crystal  space group  method  remark  energy of mixing ΔE$_{mix}$ (reference states: RuO$_2$ and WO$_2$, both in space group P42/mnm) [meV per atom]
RuW$_3$O$_8$  Immm  LDA  doubtful: the cell and its end members may not have kept one structure  -49.02